Computed values

harmonic transition-state theory on r2SCAN+rVV10//rev-vdW-DF2 run on reaction H2O2* → 2 OH* on Ir(111) precovered with 1.9 (MeCp) per nm², in-plane cell area 1.61 nm² (remark: the same calculation in rev-vdW-DF2 missed its lab check on clean surfaces' barriers; any barrier to entering the layer is left out; no saddle was found on the path) finished: log10 of the reactive sticking probability at 300 °C, assuming no blocking by the layer = 0.0
harmonic transition-state theory on RPBE//rev-vdW-DF2 run on bond-breaking step N2O* → NO* + nitrogen adatom on molybdenum (110) with a preadsorbed CO density of 10.7 nm⁻², in-plane cell area 1.12 nm² (remark: the barrier may be too high, as the path starts above the reactants' lowest state; any barrier to entering the layer is left out) finished: log10 of the reactive sticking probability at 300 °C, assuming no blocking by the layer = -9.6
harmonic transition-state theory on r2SCAN+rVV10//rev-vdW-DF2 run on reaction Ru(C6H6)(chd)* → Ru(C6H6)* + chd* on Ru(0001) precovered with 7.5 CO per nm², 1.59 nm² cell, chd: 1,3-cyclohexadiene (remark: the same calculation in rev-vdW-DF2 missed its lab check on clean surfaces' barriers; the barrier may be too high, as the path starts above the reactants' lowest state; the path may rise further; any barrier to entering the layer is left out; only an estimate, as no saddle converged; may be too fast, as any rise to the separated fragments isn't counted) finished: log10 of the reactive sticking probability at 300 °C, assuming no blocking by the layer = -4.0
harmonic transition-state theory on RPBE//rev-vdW-DF2 run on bond-breaking step CH3CH2I* → C2H5* + iodine adatom on rhodium (111) with a preadsorbed CH2CHCH2 density of 3.0 nm⁻², in-plane cell area 1.01 nm² (remark: any barrier to entering the layer is left out) finished: log10 of the reactive sticking probability at 300 °C, assuming no blocking by the layer = -14.0
harmonic transition-state theory on RPBE//rev-vdW-DF2 run on the reaction Ti(N(CH3)2)2Cl2* → Ti(N(CH3)2)Cl2* + N(CH3)2* on Si-terminated C54-TiSi2(111) precovered with 13.9 H per nm², 1.36 nm² cell (remark: the surface itself rearranges; the layer rearranges into a higher form than its reference, and a lower one may exist; may include a further rebuilding of the surface; getting through the layer probably has a higher barrier; may be too fast, as any rise to the separated fragments isn't counted) finished: log10 of the reactive sticking probability at 300 °C, assuming no blocking by the layer = -27.0
harmonic transition-state theory on RPBE//rev-vdW-DF2 run on dissociation of adsorbed SiH4 into adsorbed SiH3 and H on Ni/Si-terminated NiSi(111) with 6.9 preadsorbed Cl atoms per nm², in-plane cell area 1.16 nm² (remark: any barrier to entering the layer is left out) finished: log10 of the reactive sticking probability at 300 °C, assuming no blocking by the layer = -11.3
harmonic transition-state theory on optB88-vdW//rev-vdW-DF2 run on loss of Cl from RhCl3* giving RhCl2* + Cl* on Si-terminated MnP-type RhSi(011), axes b < a < c, pre-dosed with 12.6 Si per nm², in-plane cell area 1.58 nm² (remark: the same calculation in rev-vdW-DF2 missed its lab check on clean surfaces' barriers; the surface itself rearranges; the layer rearranges into a higher form than its reference, and a lower one may exist; the search may have missed a lower arrangement of the layer; only an estimate, as no saddle converged; may be too fast, as any rise to the separated fragments isn't counted) finished: log10 of the probability of reaction per surface impingement from the gas at 300 °C = 0.0
harmonic transition-state theory on RPBE//rev-vdW-DF2 run on reaction Co(acac)2* → Co(CH3C(O)CHC(CH2)O)(acac)* + H* on Si-terminated CoSi2(111) precovered with 16.1 Si per nm², 1.49 nm² cell, acac: acetylacetonate (remark: may be too fast, as any rise to the separated fragments isn't counted) finished: log10 of the probability of reaction per surface impingement from the gas at 300 °C = -18.2
harmonic transition-state theory on rev-vdW-DF2 run on reaction Al(CH3)2Cl* → Al(CH3)2* + Cl* on Al/Sc-terminated Al3Sc(111) precovered with 3.0 (Cp) per nm², in-plane cell area 2.03 nm² (remark: this method missed its lab check on clean surfaces' barriers; the saddle has no imaginary mode on a rigid slab; the surface itself rearranges; may include a further rebuilding of the surface; may be too fast, as any rise to the separated fragments isn't counted) finished: log10 of the reactive sticking probability at 300 °C, assuming no blocking by the layer = -1.7
harmonic transition-state theory on rev-vdW-DF2 run on SiHCl3* → SiCl3* + H* step on Co/Si-terminated CoSi(100) carrying 1.3 preadsorbed N,N'-diisopropylacetamidinate (iPr-amd) ligands per nm², 1.56 nm² cell, iPr-amd: N,N'-diisopropylacetamidinate (remark: this method missed its lab check on clean surfaces' barriers; any barrier to entering the layer is left out; may be too fast, as any rise to the separated fragments isn't counted) finished: log10 of the reactive sticking probability at 300 °C, assuming no blocking by the layer = -2.8
harmonic transition-state theory on optB88-vdW//rev-vdW-DF2 run on surface reaction SiH3CH3(ad) → SiH2CH3(ad) + H(ad) on the Si termination of tetragonal WSi2(112) in the presence of preadsorbed Si (14.5 atoms per nm²), in-plane cell area 1.24 nm² (remark: the same calculation in rev-vdW-DF2 missed its lab check on clean surfaces' barriers; the surface itself rearranges; the layer rearranges into a lower form than its reference; the search may have missed a lower arrangement of the layer) finished: log10 of the probability of reaction per surface impingement from the gas at 300 °C = -1.3
harmonic transition-state theory on r2SCAN+rVV10//rev-vdW-DF2 run on AlH(CH3)2* → Al(CH3)2* + H* over Al/Ni-terminated NiAl(110) carrying 2.4 dmap/nm², 1.64 nm² cell, dmap: 1-dimethylamino-2-propoxide (remark: the same calculation in rev-vdW-DF2 missed its lab check on clean surfaces' barriers; the layer has a lower arrangement that the search missed; any barrier to entering the layer is left out; only an estimate, as no saddle converged) finished: log10 of the reactive sticking probability at 300 °C, assuming no blocking by the layer = 0.0
harmonic transition-state theory on r2SCAN+rVV10//rev-vdW-DF2 run on Cl loss from Al(CH3)2Cl* to give Al(CH3)2* and Cl* on the Al-terminated (110) facet of Al3Ti already carrying 6.4 I adatoms per nm², in-plane cell area 1.4 nm² (remark: the same calculation in rev-vdW-DF2 missed its lab check on clean surfaces' barriers; the layer has a lower arrangement that the search missed; the saddle has no imaginary mode on a rigid slab; the surface itself rearranges; counts from the reactant's rearranged layer; the top may be too high, as its layer is in a higher form than the reactant's; may be too fast, as any rise to the separated fragments isn't counted) finished: log10 of the reactive sticking probability at 300 °C, assuming no blocking by the layer = -7.8
harmonic transition-state theory on RPBE//rev-vdW-DF2 run on decomposition of *AlH(CH3)2 to *AlH(CH3) and *CH3 over Al-terminated θ-CuAl2(001) already covered by 9.6 Cl adatoms per nm², in-plane cell area 1.46 nm² (remark: the layer has a lower arrangement that the search missed; the barrier may be too high, as the path starts above the reactants' lowest state; the surface itself rearranges; the layer rearranges into a higher form than its reference, and a lower one may exist; may include a further rebuilding of the surface; any barrier to entering the layer is left out) finished: log10 of the reactive sticking probability at 300 °C, assuming no blocking by the layer = -16.3
harmonic transition-state theory on optB88-vdW//rev-vdW-DF2 run on elementary step CH3CHCH2* → CH2CHCH2* + H* on the Cl-precovered (5.1 per nm²) Si-terminated IrSi(011) surface, axes b < a < c, in-plane cell area 1.57 nm² (remark: the same calculation in rev-vdW-DF2 missed its lab check on clean surfaces' barriers; the layer rearranges into a higher form than its reference, and a lower one may exist; any barrier to entering the layer is left out) finished: log10 of the reactive sticking probability at 300 °C, assuming no blocking by the layer = -4.0
harmonic transition-state theory on rev-vdW-DF2 run on Cl loss from SiH3Cl* to give SiH3* and Cl* on the Si-terminated (10-12) facet of TaSi2 already carrying 6.5 I adatoms per nm², in-plane cell area 1.53 nm² (remark: this method missed its lab check on clean surfaces' barriers; the barrier may be far too high, as the path may not begin at the reactant's lowest pose; the surface itself rearranges; the search may have missed a lower arrangement of the layer) finished: log10 of the reactive sticking probability at 300 °C, assuming no blocking by the layer = -17.5